MS1 predicts that SrAg₃Ga (I4mm) has a V/N of 22.7 Å³ per atom.
BEEF-vdW predicts that AgCuHgPbSe₄ (I4̄) has a V/N of 29.1 Å³ per atom.
HSE06 predicts that Al₅N₂P₂As (R3m) has a V/N of 16.5 Å³ per atom.
r2SCAN gives NiAuIn₄ (P4/mmm) a V/N of 21.5 Å³ per atom.
LDA gives Sr₂PbSnO (P4/mmm) a V/N of 24.7 Å³ per atom.
AM05 gives Cd₄SnS₅ (I4/mmm) a V/N of 20.6 Å³ per atom.
HSE06 predicts that Pb4Se2STe (Cm) (+1% uniaxial strain along [001]) has a V/N of 30.0 Å³ per atom.
HSE06 predicts that Y₆Ge₃Se₂S (C2/m) (+0.75% biaxial strain in the (001) plane) has a V/N of 24.8 Å³ per atom.
r2SCAN predicts that ZrNiZnAl (P3̄m1) has a V/N of 15.5 Å³ per atom.
PET-OMat-S+D3(BJ) (machine-learned potential) gives ScAgSe₂ (R3m) (-1.5% uniaxial strain along [0001]) a V/N of 23.0 Å³ per atom.
r2SCAN predicts that Ta₈ZrNb (P1̄) has a V/N of 18.5 Å³ per atom.
r2SCAN predicts that ScTa5 (P-62m) has a V/N of 19.2 Å³ per atom.